Calculated properties

monoclinic HfO₂, Ba–Nb defect pair (BaHf–NbHf), charge 0, spin 1/2, about C1 symmetry, nucleus: O with 3 Hf at 2.05 to 2.12 Å, 2.66 Å from the atom with the most spin / r²SCAN on HSE06 geometries (remark: this charge is never the stable one) / eQV_zz/h at the ¹⁷O nucleus -0.52 MHz / net unpaired spin inside the atomic Voronoi polyhedron 0.028 electrons
free monolayer of h-BN, one impact of a neutral 25 eV F atom, incident along the normal, on a line that passes 0.71 Å from B at the top and 0.73 Å from N at the top, slab at 0 K, depths below the host's highest atom, negative above it / r²SCAN molecular dynamics (remark: one trajectory, not a mean) / potential energy gain after 0.6 fs -0.47 eV / potential energy gain after 4.5 fs -0.75 eV / potential energy gain after 8.4 fs -0.65 eV / potential energy gain after 12.4 fs 5.15 eV / potential energy gain after 15.1 fs 11.99 eV / potential energy gain after 20.8 fs 8.19 eV
Ag (111) surface, no adsorbates, etch step ClF3(g) → ClF2 (on 3 Ag) + F (on 3 Ag) (ClF3 breaking its Cl-F bond), surface area of 1.15 nm² per cell / rev-vdW-DF2//r²SCAN+rVV10 (remark: not checked against measurements) / energy of reaction, separated reactants to product -4.08 eV
4H-SiC in P6₃mc, #186, Si-site vanadium neighboring the C self-interstitial, 4H polytype, charge +1, spin 1, on the quasi-cubic site of Si, about C3v symmetry, nucleus: C with 1 C at 1.32 Å and 1 V at 1.75 Å, part of the defect, 1.75 Å from the atom with the most spin / HSE06 hybrid DFT (remark: the ground state is unsure) / isotropic ¹³C hyperfine coupling constant -2.04 MHz / ¹³C anisotropic hyperfine parameter b (A∥ = a + 2b) -6.82 MHz / net unpaired spin inside the atomic Voronoi polyhedron 0.374 electrons / s contribution to the site's PAW-sphere spin magnetisation 0.006 electrons / site-projected net spin of p character (PAW sphere) 0.179 electrons